Simulation summary

ZrWO$_{5}$ in Pm, monoclinic / DFT-LDA (remark: doubtful) / electron effective mass 0.74 mₑ
HfTa$_{2}$Nb$_{2}$N$_{5}$ in I4mm, tetragonal, -0.8% biaxial strain in the (001) plane / DFT (PBEsol) / strain component in the direction normal to (001) 0.348 %
titanium orthosilicate in Cmmm, orthorhombic, -1.6% biaxial strain in the (010) plane / DFT (PBE) / a-axis lattice constant 6.195 angstrom / unit-cell edge length b 6.380 angstrom / c 2.760 angstrom / crystal density 4.260 g/cm^3 / mean nearest-neighbour (NN) spacing 1.814 angstrom / minimum first-shell distance around O 1.790 angstrom
PtBi2 in I4/mmm / optB88-vdW / computed band gap 0.00 eV [measured: PtBi2 (β, Pa-3): band gap 0 eV (a metal, no gap)]
Ti$_{2}$VCN$_{2}$ in P$\bar{3}$m1, trigonal / DFT (PBE) (remark: doubtful) / bulk resistivity × MFP, c direction 11.25 10⁻¹⁶ Ω m²
Sr$_{2}$Bi$_{2}$O$_{4}$BrCl in Amm2, orthorhombic, -2.25% biaxial strain in the (001) plane / DFT (PBEsol) / electron effective mass 0.67 mₑ
SiBr4 in P21/c, at 1 GPa / r2SCAN+D3(BJ) / maximum distance from Br to its first-shell neighbors 2.191 angstrom / relative volume variation -9.225 %
CaMg2Bi2 in P-3m1, -4.5% uniaxial strain along [11-20] / DFT (PBEsol) (remark: without LO-TO splitting) / highest-frequency Γ mode without LO–TO splitting 235 cm⁻¹